gas-phase reaction AlMeCl2(C2H4) → AlMeCl2 + C2H4 / PBE0-D3(BJ) / shortest Al–C bond distance to the departing ligand in the reactant 2.542 Å / longest Al-C contact to the leaving ligand before dissociation, in the reactant 2.594 Å / summed Wiberg-Mayer bond order to the departing ligand 0.28 / relaxed stretching force constant of the bond being broken 23 N/m / Bader charge of the leaving ligand in the reactant 0.02 e / vertical bond dissociation energy, electronic energy only 71 kJ/mol